DFT results

Calculations on intermetallic FeNiAu₂ (No. 99) with DFT-PBEsol yield a D(E) averaged from about 0.4 eV below to about 0.4 eV above EF of 0.781 states/eV per atom, a spin polarization near the Fermi level of -57.43 % and a largest local spin magnetic moment μ_spin of 2.791 μ_B. With DFT-r2SCAN, we obtain for strontium magnesium gold germanide (SrMgAu₂Ge₂) (No. 12) (remark: doubtful) a D(E) averaged from about 0.4 eV below to about 0.4 eV above EF of 0.369 states/eV per atom. With DFT-r2SCAN, we obtain for copper-site cobalt (next to 1 Cu and 11 Pd) in intermetallic Pd₈Cu₃ (No. 12) (site fraction 1/9) a D(E) averaged from about 0.4 eV below to about 0.4 eV above EF of 1.046 states/eV per atom, a spin polarization near the Fermi level of -20.47 %, a total spin magnetic moment of the cell of 7.074 μ_B and a largest local spin magnetic moment μ_spin of 2.314 μ_B. Calculations on zirconium-site molybdenum (site 1 of 3) in zirconium niobium carbide (Zr₅NbC₅) (No. 12) (site fraction 1/15) with r2SCAN+D3(BJ)-ATM yield a D(E) averaged from about 0.4 eV below to about 0.4 eV above EF of 0.338 states/eV per atom. With AM05, we obtain for Ge₃SiSn (No. 1) a D(E) averaged from about 0.4 eV below to about 0.4 eV above EF of 0.074 states/eV per atom. Calculations on neutral antisite copper on the indium sublattice in intermetallic AgCu₃In (No. 2) (30-atom supercell) with DFT-HSE06 yield a D(E) averaged from about 0.4 eV below to about 0.4 eV above EF of 0.236 states/eV per atom. With optPBE-vdW, we obtain for Bi₂Sb₃TeY₆ (No. 12) a D(E) averaged from about 0.4 eV below to about 0.4 eV above EF of 0.239 states/eV per atom. Calculations on a neutral Cu vacancy (site 2 of 3) in La2Cu4Zn3In (P-4m2) (30-atom cell) with DFT-PBEsol yield a D(E) averaged from about 0.4 eV below to about 0.4 eV above EF of 0.664 states/eV per atom. With HSE12s, we obtain for yttrium nickel telluride (Y₃NiTe) (No. 11) a D(E) averaged from about 0.4 eV below to about 0.4 eV above EF of 0.705 states/eV per atom. Calculations on lead-site tin in lead dioxide (No. 62) (site fraction 1/8) with r2SCAN+SOC yield a D(E) averaged from about 0.4 eV below to about 0.4 eV above EF of 0.446 states/eV per atom. With DFT-HSE06, we obtain for Sn2Si9C (P3m1) a D(E) averaged from about 0.4 eV below to about 0.4 eV above EF of 0.132 states/eV per atom. With DFT-PBEsol, we obtain for a neutral oxygen vacancy in barium magnesium platinum oxide (Ba₂MgPtO₆) (No. 225) (30-atom supercell) a D(E) averaged from about 0.4 eV below to about 0.4 eV above EF of 0.621 states/eV per atom. Calculations on BiCu₈In₆Sb₃Sn₆ (No. 6) with DFT-HSE06 yield a D(E) averaged from about 0.4 eV below to about 0.4 eV above EF of 0.313 states/eV per atom. Calculations on Ga substituting for Ge in hexagonal MnCoGe (P63/mmc) (1 in 12) with DFT-HSE06 yield a D(E) averaged from about 0.4 eV below to about 0.4 eV above EF of 0.287 states/eV per atom, a spin polarization near the Fermi level of -27.22 %, a total spin magnetic moment of the cell of 56.57 μ_B and a largest local spin magnetic moment μ_spin of 3.908 μ_B. Calculations on neutral antisite antimony on the germanium sublattice in Ge₂SbTi₅ (No. 140) (32-atom supercell) with DFT-PBEsol yield a D(E) averaged from about 0.4 eV below to about 0.4 eV above EF of 0.942 states/eV per atom. Calculations on intermetallic Ca₄RhAg₃ (No. 166) with DFT-HSE06 yield a D(E) averaged from about 0.4 eV below to about 0.4 eV above EF of 0.392 states/eV per atom.